Computed values

DFT-HSE06 gives Si0.51La0.31Y0.18O0.93N0.55 glass (remark: a learned potential made the glass) a theoretical bandgap with tail states of 4.16 eV. DFT-HSE06 gives SiO2-Y2O3-Ta2O5 glass (molar ratio 74.2:18.2:7.5) (remark: a learned potential made the glass) a theoretical bandgap with tail states of 5.28 eV. DFT-HSE06 predicts that La0.51Si0.49O0.87N0.58 glass (remark: a learned potential made the glass) has a theoretical bandgap with tail states of 4.04 eV. DFT-r2SCAN gives amorphous Si43La35Ta22 oxide (remark: a learned potential made the glass) a theoretical bandgap with tail states of 4.19 eV. DFT-HSE06 predicts that MgO-SiO2 glass (molar ratio 51:49) (remark: a learned potential made the glass) has a theoretical bandgap with tail states of 5.30 eV. DFT-HSE06 gives amorphous Si89Sc11 oxynitride with 30% N (remark: a learned potential made the glass) a theoretical bandgap with tail states of 4.78 eV. DFT-HSE06 predicts that amorphous Al68Si32 oxide (remark: a learned potential made the glass) has a theoretical bandgap with tail states of 5.41 eV. DFT-HSE06 predicts that amorphous Si70La16Al14 oxide (remark: a learned potential made the glass) has a theoretical bandgap with tail states of 6.08 eV.